Computed values

With r2SCAN with semicore states, we obtain for an O atom (bonded to 3 Ga at 1.84 to 1.89 Å) in amorphous multicomponent oxide with In, Ga and Zn cations in a mole ratio of 1:3:2 (sample 5, generated by quenching, no defect introduced) (remark: such values missed their lab check; a learned potential made the glass) an oxygen-17 quadrupolar coupling C_Q of 5.36 MHz.